{"formula": "Sr3RhC4", "sg": "C2/m, No. 12", "xc": "r²SCAN", "E_form [eV per atom]": -0.23}
{"formula": "Cs2Rb2HgP2", "sg": "R-3m, No. 166", "xc": "r²SCAN+rVV10", "E_form [eV per atom]": -0.47}
{"formula": "Y4Zn3Al", "sg": "Pmmm", "xc": "r²SCAN", "E_form [eV per atom]": -0.40}
{"formula": "Ba2ZnS2F2", "sg": "P-4m2, No. 115", "xc": "r²SCAN", "E_form [eV per atom]": -2.72}
{"formula": "Pd6CuAl5", "sg": "Immm", "xc": "r²SCAN", "E_form [eV per atom]": -0.81}
{"formula": "CoSnGe", "sg": "F-43m, No. 216", "xc": "r²SCAN", "E_form [eV per atom]": 0.08}
{"formula": "Ca8PtSn2", "sg": "C2/m, No. 12", "xc": "r²SCAN", "E_form [eV per atom]": -0.60}
{"formula": "La4CeP5", "sg": "I4/m", "xc": "r²SCAN+rVV10", "E_form [eV per atom]": -1.80}
{"formula": "Ba4RhSn", "sg": "C2/c, No. 15", "xc": "r²SCAN", "E_form [eV per atom]": -0.44}
{"formula": "Ba6PdAu2", "sg": "Pnnm, No. 58", "xc": "r²SCAN", "E_form [eV per atom]": -0.53}
{"formula": "LaCu3Te3", "sg": "R-3, No. 148", "xc": "r²SCAN+rVV10", "E_form [eV per atom]": -0.66}
{"formula": "K3CoO3", "sg": "P63/m, No. 176", "xc": "r²SCAN+U", "E_form [eV per atom]": -1.46}